Calculations on an isolated pair of neutral F and Cd atoms (lowest electronic state found, relative to the separate atoms) with scalar-relativistic CCSD(T) (remark: not checked against measurements) yield an E_int at R = 1.1 Å of 41.67 eV, an E_int at R = 1.2 Å of 24.68 eV, an E_int at R = 1.3 Å of 13.78 eV, an E_int at R = 1.4 Å of 6.919 eV, an E_int at R = 1.5 Å of 2.693 eV and an E_int at R = 1.6 Å of 0.167 eV.

With r2SCAN meta-GGA, we obtain for an O atom (bonded to 4 In; 2.56 Å from the defect) at interstitial H (charge -1; as H on metal; nearest metals In at 1.8 Å, In at 1.9 Å, Zn at 3.1 Å, In at 3.3 Å and Ga at 3.3 Å) in amorphous oxide with a metal composition of In:Ga:Zn = 4:1:1 (remark: such values missed their lab check; a learned potential made the glass; usually not the lowest form at this charge) a ¹⁷O QCC (C_Q) of -2.52 MHz and an electric-field-gradient (EFG) asymmetry η of 0.69.

Calculations on the reaction SiHN(CH3)2* → SiN(CH3)2* + H* on Si-terminated HfSi(210) (axes b < c < a) with rev-vdW-DF2 (remark: not checked against measurements) yield a ΔEr (each adsorbed species calculated separately) of 0.22 eV.

With transition-state theory on HSE06-D3(BJ)//r²SCAN+rVV10, we obtain for the reaction O-H* + HfCpCl3 → O-HfCl3* + CpH (HfCpCl3 = trichloro(cyclopentadienyl)hafnium) at a full inhibitor layer of (dimethylamino)trimethylsilane (bound by SiMe3(NMe2) + H* → SiC3H9* + C2H7N; 2.8 per nm²) on OH-terminated amorphous SiO2 (4.1 OH nm⁻²) (1.45 nm² cell, gas at 10 Pa) (remark: not checked against measurements; a higher saddle may lie on the way; one patch of a glass that a learned potential made; the slab has a lower form; with estimated vibrations) a common logarithm of the forward reaction rate coefficient (per second, from the adsorbed state) at 250 °C of -17.1.

Calculations on WCl6⁻(g) → WCl5(g) + Cl⁻(g) with ωB97M-V//ωB97X-D3(BJ) (remark: not checked against measurements) yield a dissociation energy at 0 K of 2.72 eV.

Calculations on the gas-phase reaction SiMeCl3 → SiCl3 + Me with a collision-limit estimate on PBE0-D3(BJ) (remark: not checked against measurements) yield a log10 of the upper limit to the high-pressure-limit rate constant (s⁻¹) at 200 °C of -23.2, a log10 of the upper limit to the high-pressure-limit rate constant (s⁻¹) at 300 °C of -16.0 and a log10 of the upper limit to the high-pressure-limit rate constant (s⁻¹) at 400 °C of -10.9.

With r²SCAN+rVV10, we obtain for a free-standing (010) film of 6 cation layers cut from monoclinic (P21/c) HfO2 (at -1.5% biaxial strain, bare) (remark: this method missed its lab check) a relative change in interlayer spacing from the bulk value for cation layers 1 and 2 (layer 1 at the surface, mean of the two faces) of -7.9 %, a relative change in interlayer spacing from the bulk value for cation layers 2 and 3 (layer 1 at the surface, mean of the two faces) of 2.0 % and a relative change in interlayer spacing from the bulk value for cation layers 3 and 4 (layer 1 at the surface, mean of the two faces) of -0.6 %.

With HSE06+D3(BJ)//r²SCAN+rVV10, we obtain for an isolated Mo atom on 2×1-reconstructed Si(100) with each dimer atom capped by one F (including any reaction with the surface) (remark: the same calculation in r2SCAN+rVV10 missed its lab check; an atom lies within the surface; it reacts with the surface, and a lower structure may well be missing) a binding energy relative to the free atom (positive = bound) of 2.77 eV.

Calculations on the SiF3CH3(a) → SiF2CH3(a) + F(a) step on the C49-TiSi2(021) slab terminated by Si (bulk cell with a < c < b) with harmonic transition-state theory on RPBE//rev-vdW-DF2 (remark: DFT didn't follow the whole path) yield a lg(k_fwd/s⁻¹) at 200 °C of 0.5, a lg(k_fwd/s⁻¹) at 300 °C of 2.4, a lg(k_fwd/s⁻¹) at 400 °C of 3.8, a log10 of the reverse reaction rate per site in s⁻¹ at unit coverages and 300 °C of 4.2 and a log10 of the fraction of gas-phase collisions with the surface that lead to reaction at 300 °C of -14.0.

Calculations on the Si–Si bond-breaking reaction between water and SiH2(OH)-Si(SiH3)(GeH3)2 (a cluster representing SiGe) under aqueous conditions (3 further explicit waters, in pure water, direct path with no adduct) with B3LYP-D4/C-PCM (remark: this method missed its lab check) yield a G(top) − G(bottom) at 25 °C for the two points that set the ωB97M-V barrier of 98.9 kJ mol⁻¹.

With LAK on r²SCAN geometries, we obtain for an O atom (bonded to 2 In, 1 Ga and 1 Zn; 3.18 Å from the defect) at interstitial H (charge -1; as H on metal; nearest metals In at 1.7 Å, Ga at 2.6 Å, Zn at 2.7 Å, Ga at 2.8 Å and Zn at 3.1 Å) in amorphous oxide with a metal composition of In:Ga:Zn = 2:1:3 (remark: such values missed their lab check; a learned potential made the glass; usually not the lowest form at this charge; includes a lasting rearrangement of the glass) a ¹⁷O QCC (C_Q) of -2.29 MHz.

With RPBE//r²SCAN+rVV10, we obtain for the reaction Si2H6(g) → Si2H5* + H* (dissociative adsorption; Si2H5 goes to the Ga atom and H to the Si atom) at the two atoms of one dimer (bare Si and bare Ga) on clean Si(001)-(2×1) (2.36 nm² cell) (remark: r2SCAN+rVV10 missed its lab check on barriers; one fragment hasn't reached its own site; other bonds change too) a reverse activation barrier Ea(rev) of 0.52 eV.